r²SCAN gives Os2Pt (Cmcm, #63) an enthalpy of formation of 0.1 eV atom⁻¹. r²SCAN predicts that YNiHg (Cmcm) has an enthalpy of formation of -0.5 eV atom⁻¹. r²SCAN gives BaCoSiO4 (P63) an enthalpy of formation of -2.6 eV atom⁻¹. r²SCAN+rVV10 gives Sm16YbZn7Sb32 (I-42m, #121) an enthalpy of formation of -0.9 eV atom⁻¹. HSE06 gives CaZrO3 (R3c, #161) an enthalpy of formation of -3.4 eV atom⁻¹. As measured, CaZrO3 (perovskite, Pnma) has a formation enthalpy of -3.6625 eV/atom (298.15 K). r²SCAN+U predicts that LiNiVO4 (Imma, #74) has an enthalpy of formation of -2.1 eV atom⁻¹. r²SCAN+rVV10 predicts that cuprite-type Ag2O has an enthalpy of formation of -0.1 eV atom⁻¹. In experiments on it, the formation enthalpy is -31.05 kJ/mol (298.15 K). r²SCAN+rVV10 predicts that CuMnO2 (C2/m) has an enthalpy of formation of -1.5 eV atom⁻¹. r²SCAN predicts that Mg16Si8C (Pm, #6) (without spin polarization) has an enthalpy of formation of 0.0 eV atom⁻¹. r²SCAN+rVV10 gives SnSb4Se4 (P-3m1, #164) an enthalpy of formation of -0.2 eV atom⁻¹. PBEsol gives Hf3Nb2Al3 (P63/mcm, #193) an enthalpy of formation of -0.3 eV atom⁻¹. r²SCAN predicts that MnNiBi (F-43m) has an enthalpy of formation of -0.1 eV atom⁻¹. r²SCAN gives TiS2 (P-3m1, #164) an enthalpy of formation of -1.5 eV atom⁻¹. When TiS2 (P-3m1) is measured, the formation enthalpy is -407.1 kJ/mol (A (low-temperature solid), 298 K). r²SCAN gives MnFe5Co6 (Immm, #71) an enthalpy of formation of -0.2 eV atom⁻¹. r²SCAN+rVV10 gives Y10Ge3Bi3 (P-62m, #189) an enthalpy of formation of -0.9 eV atom⁻¹. r²SCAN predicts that TaFeSi (Pnma, #62) has an enthalpy of formation of -0.5 eV atom⁻¹. r²SCAN+rVV10 predicts that C3O6N8 (P21212, #18) has an enthalpy of formation of 0.2 eV atom⁻¹. r²SCAN gives YPaO4 (I41/amd, #141) an enthalpy of formation of -4.0 eV atom⁻¹. r²SCAN gives Sc3TaO7 (C2221, #20) an enthalpy of formation of -3.6 eV atom⁻¹. rev-vdW-DF2 gives MgAl2Te4 (R-3m, #166) an enthalpy of formation of -0.5 eV atom⁻¹. r²SCAN+rVV10 gives Ag8Hg16PdIn7Se32 (P1, #1) an enthalpy of formation of -0.3 eV atom⁻¹. r²SCAN+rVV10 gives ScHf3Si4 (Pm, #6) an enthalpy of formation of -0.9 eV atom⁻¹. r²SCAN gives ordered MgSe0.5S0.5 (I-42d, #122) an enthalpy of formation of -1.6 eV atom⁻¹. r²SCAN+D4 predicts that CdC2N2H10Cl4 (P21/c, #14) has an enthalpy of formation of -0.6 eV atom⁻¹.